{"formula": "orthorhombic SOBr2", "sg": "Pca21", "xc": "r2SCAN+rVV10", "volume [Å³/atom]": 26}
{"formula": "trigonal Zr3Hf2N4", "sg": "P-3m1", "xc": "DFT-r2SCAN", "volume [Å³/atom]": 13}
{"formula": "orthorhombic NiTb3Ge2", "sg": "Pnma", "xc": "DFT-r2SCAN", "volume [Å³/atom]": 22}
{"formula": "rhombohedral GaScO3", "sg": "R-3", "xc": "DFT-r2SCAN", "volume [Å³/atom]": 11}
{"formula": "cubic Zn6PtIrSr2", "sg": "Fm-3m", "xc": "DFT-r2SCAN", "volume [Å³/atom]": 22}
{"formula": "orthorhombic MnCoLiO4", "sg": "Imma", "xc": "r2SCAN+U", "volume [Å³/atom]": 9}
{"formula": "orthorhombic RuNiFe2P2", "sg": "Pmc21", "xc": "DFT-r2SCAN", "volume [Å³/atom]": 11}
{"formula": "Hf2Cr3Al", "sg": "R-3m", "xc": "DFT-r2SCAN", "volume [Å³/atom]": 17}
{"formula": "cubic NpLaK2O6", "sg": "Fm-3m", "xc": "DFT-r2SCAN", "volume [Å³/atom]": 17}
{"formula": "triclinic TiCr2LiO6", "sg": "P1", "xc": "r2SCAN+U", "volume [Å³/atom]": 10}
{"formula": "ZrTiSnC", "sg": "P-3m1", "xc": "DFT-r2SCAN", "volume [Å³/atom]": 16}
{"formula": "orthorhombic Ga3PtScY2Ge2", "sg": "Amm2", "xc": "DFT-r2SCAN", "volume [Å³/atom]": 19}
{"formula": "Ta2WMo2Si3", "sg": "Ibam", "xc": "DFT-r2SCAN", "volume [Å³/atom]": 15}
{"formula": "tetragonal Ir4NiV5", "sg": "P4/mmm", "xc": "DFT-r2SCAN", "volume [Å³/atom]": 13}
{"formula": "YW2Si2", "sg": "I4/mmm", "xc": "DFT-r2SCAN", "volume [Å³/atom]": 18}
{"formula": "La5ScMg2", "sg": "I4/mmm", "xc": "DFT-r2SCAN", "volume [Å³/atom]": 33}